Calculated properties

r²SCAN run on HfZr3Pd2 in P4mm, In substituting for Pd (next to 8 Zr), 1 in 8 finished: unit-cell edge length a = 3.297 Å, lattice parameter c = 11.16 Å, average nearest-neighbor distance at the 8-coordinate dopant site = 3.012 Å, relative variation of the volume per atom = 2.002 %
HSE06 run on Ta4CrCo7 in C2, middle pair (remark: doubtful: it includes the strain energy of another functional's geometry) finished: pair interaction energy (negative = attractive) = 10.32 eV
HSE06 run on hexagonal Bi2Ge3O9 in P6_3/m, Mn(Bi), 1 out of 4 finished: calculated largest gap near EF = 3.597 eV, calculated occupied-unoccupied gap = 3.597 eV, total magnetic moment per cell = 4 Bohr magnetons, highest spin moment of any atom = 3.358 Bohr magnetons
r²SCAN run on cubic GeIrMgRu in F-43m, Li(Mg), 1 out of 8 (remark: doubtful) finished: energy of substitution = 0.27 eV
r²SCAN run on hexagonal BaO3Pd in P6_3mc finished: volume per atom = 15.1 Å³/atom
BLYP run on cubic H16Mg7Ti in Fm-3m, neutral Vac(Mg) (site 1 of 2), 24-atom host supercell (remark: doubtful) finished: spin polarisation near the Fermi level = 39.74 %
r2SCAN+D3(BJ)-ATM run on SrMgPd4Sn2 in R-3m, (11-20) surface, 11.3 Å film (remark: doubtful) finished: DOS near EF (about ±0.2 eV) = 0.442 states/eV per atom
BEEF-vdW run on triclinic O12Y4Zr3 in P-1, vanadium atom occupying a Zr lattice site (site 2 of 2), 1 out of 6 (remark: doubtful: it includes the strain energy of another functional's geometry) finished: energy of substitution = 4.08 eV